Ta3Cr8Al in P3m1 | PBE | a 4.858 Å | c-axis lattice parameter 7.993 Å